Computed values

Compound	Symmetry	Case	Theory	Result	experimental value
B-Nb₂O₅	C2/c, monoclinic	-	HSE06	calculated E_g (direct) 4.22 eV	Nb2O5 (orthorhombic, Pbam): band gap = 3.5 eV
Be₄CMg₂O₄	I4/mmm, tetragonal	-	r2SCAN	net magnetization 0.00 μB per atom	-
NiO₆Pt₂Zn	Cmmm, orthorhombic	temperature: 300	Boltzmann equation in PET-MAD, on a structure that the potential relaxed and DFT didn't	relative weight of the Wigner coherence term in κ_lat at 300 K (BTE with an ML interatomic potential) 1.04 %; relative contribution of four-phonon processes to the scattering of heat-carrying modes at 300 K, from the Boltzmann transport equation with a machine-learned potential 12.9 %; thermal-conductivity-weighted median phonon mean free path at 300 K from the BTE with a machine-learning interatomic potential 87.2 nm; phonon thermal conductivity along a at 300 K from the BTE with MLIP force constants 20.13 W m-1 K-1; b-axis lattice thermal conductivity at 300 K (machine-learned interatomic potential, phonon BTE) 11.25 W m-1 K-1; lattice thermal conductivity along the c axis at 300 K (BTE, MLIP) 35.43 W m-1 K-1	-
Cu3GeTa2NbO11	C2/c	-	r2SCAN	net magnetization 0.00 μB per atom	-
AuCd₂InTe₄	I4̄2m, tetragonal	temperature: 300	Boltzmann equation in r²SCAN+rVV10	average relative linewidth ⟨Γ/ω⟩ at 300 K from the r2SCAN phonon Boltzmann equation 8.68 %	-
Cl₄KMgRb	Pnma, orthorhombic	-	r2SCAN	volume per atom 36.0 Å3/atom	-
Al₈BaCa(101) slab	P4/mmm, tetragonal	-	r2SCAN	γ_surf 0.87 J m-2	-
LiC5	Cmmm	-	r2SCAN	volume per atom 8.4 Å3/atom	-
Tl4(TeO3)3	P31	temperature: 300	Boltzmann equation in r²SCAN	average relative linewidth ⟨Γ/ω⟩ at 300 K from the r2SCAN phonon Boltzmann equation 21.27 %	-
CuAsTeSe	P21/m	-	r2SCAN	shear modulus μ 18 GPa; Young's modulus E 45 GPa	-
kyanite (Al₂O₅Si)	-	-	Boltzmann equation in r²SCAN	wave-like tunneling fraction of the lattice thermal conductivity at 300 K calculated with r2SCAN 4.00 %; κ_L,max/κ_L,min at 300 K (r2SCAN, BTE) 1.24; smallest principal value of the lattice thermal conductivity tensor at 300 K from the Boltzmann transport equation with r²SCAN 21.46 W m-1 K-1; mode-averaged phonon linewidth normalized by frequency at 300 K with the r2SCAN meta-GGA 0.8 %; average lattice thermal conductivity at 300 K from the Boltzmann transport equation with r2SCAN 23.43 W m-1 K-1	thermal conductivity = 14.2 W/(m K) (kyanite, polycrystal, 298 K)
Al₄C₄Th	P3̄m1, trigonal	-	HSE06	calculated electronic band gap 0.34 eV	-
Be₃PdTe₄	P4₂/mmc, tetragonal	temperature: 300	r²SCAN+rVV10	LTC in the direction of easiest heat flow at 300 K from the phonon Boltzmann equation at the r2SCAN level 28.40 W m-1 K-1; r2SCAN-BTE orientationally averaged lattice thermal conductivity at 300 K in the isotopically pure limit 25.35 W m-1 K-1; proportion of heat-carrying phonon scattering due to four-phonon interactions in an r2SCAN BTE calculation at 300 K 7.2 %; thermal-conductivity-weighted median phonon mean free path at 300 K from r2SCAN BTE calculations 78.8 nm; r2SCAN phonon thermal conductivity in the a direction at 300 K from Boltzmann transport theory 28.40 W m-1 K-1; κ_lat,b (300 K, BTE, r2SCAN) 28.40 W m-1 K-1	-
MgN₂Ti	I4̄2d, tetragonal	-	r2SCAN	crystallographic density D_x 3.33 g/cm³; atomization energy per atom 5.44 eV per atom	-
Cs₂GaP	P6̄2m, hexagonal	-	r2SCAN	formation energy -0.29 eV per atom	-
CGaHf₂N₅	P6̄m2, hexagonal	-	r²SCAN, without spin-orbit coupling, over all directions	electron band mass 0.64 m_0	-
CdCl₃KTe₂W	R3, rhombohedral	-	r²SCAN+rVV10	crystallographic density D_x 5.27 g/cm³; atomization energy per atom 3.54 eV per atom	-
InSn4Sb5	R3m	-	r²SCAN+rVV10	avg. imaginary dielectric constant from band-to-band transitions (800–2500 nm) 105.7; ⟨σ_abs⟩/V over the 700–1350 nm band for a small sphere in H₂O 1.4 μm² per μm³; ⟨σ_abs⟩/V over the 400–700 nm band for a small sphere in H₂O 6.0 μm² per μm³	-
GeHfO₆Pb₂	R3m, rhombohedral	-	r2SCAN	formation energy -2.16 eV per atom	-
Bi₂Ca₂O₁₂Ta₂Ti	Pc, monoclinic	-	r2SCAN	net magnetization 0.00 μB per atom	-
WTeSe	R3m	(11-20) surface	r²SCAN+rVV10	γ_surf 1.18 J m-2	-
AgInP₂Sr	P3m1, trigonal	-	r2SCAN	bulk elastic modulus 55 GPa	-
BaGeO3	P63cm	-	HSE06	volume per atom 14.3 Å3/atom	-
GaNaSe₂	C2/c, monoclinic	no spin	r2SCAN	calculated electronic band gap 2.20 eV	-
HfO₈Zr₃	P4̄3m, cubic	-	r2SCAN	formation energy -3.72 eV per atom	-
SrMg2N2	P-3m1	-	HSE06	calculated electronic band gap 2.95 eV	-
NaAgCu2O4	C2/m	temperature: 300, mass of: Ag, mass: 23.0	Boltzmann equation in r²SCAN+U, with Ag's mass set to 23	coherence fraction κ_C/κ_L at 300 K (r2SCAN+U, BTE, one element's mass changed) 2.79 %; relative contribution of four-phonon processes to the scattering of heat-carrying modes at 300 K, from the r²SCAN+U Boltzmann transport equation with the atomic mass of one element modified 15.6 %; phonon mean free path at 50% cumulative lattice thermal conductivity at 300 K (BTE, r2SCAN+U, one element's mass changed) 16.0 nm; lattice thermal conductivity along the a axis at 300 K from the Boltzmann transport equation using r²SCAN+U, with the mass of one element altered 2.72 W m-1 K-1; κ_lat,b(300 K) from r²SCAN+U BTE calculations with the mass of one atomic species changed 31.91 W m-1 K-1; phonon thermal conductivity in the c direction at 300 K from the BTE with r2SCAN+U force constants and an artificial mass for one element 3.74 W m-1 K-1	-
Au2HgAsP	Cmc21	-	r²SCAN+rVV10	formation energy -0.07 eV per atom	-
double perovskite MgO₆OsSr₂	-	-	r2SCAN	net magnetization 0.20 μB per atom	-
KTaO2	P63/mmc	-	r2SCAN	crystallographic density D_x 8.35 g/cm³; ΔE vs. competing phases 153 meV per atom; atomization energy per atom 5.92 eV per atom	-
Be2Ge3O8	C2/m	(100) surface	r2SCAN	IP 7.15 eV	-
Lu₃Mg₂N₄	R3̄m, rhombohedral	-	PBEsol	shear modulus μ 108 GPa; Young's modulus E 262 GPa	-